{"formula": "Rb3Cu3Sb2", "sg": "R-3m", "xc": "HSE06", "energy of formation [eV per atom]": -0.31}